{"formula": "Hf2Nb2TiC5", "sg": "R3m", "xc": "PBEsol", "atomic volume [Å³/atom]": 11.3}
{"formula": "TiNb4CN4", "sg": "C2/m", "case": "+2% uniaxial strain along [100]", "xc": "PET-OMat-S (machine-learned potential)", "atomic volume [Å³/atom]": 10.9}
{"formula": "Mn3FeGe4", "sg": "#146", "case": "2 GPa", "xc": "PBE", "atomic volume [Å³/atom]": 13.1}
{"formula": "InScO3", "sg": "#8", "xc": "PBEsol", "atomic volume [Å³/atom]": 12.6}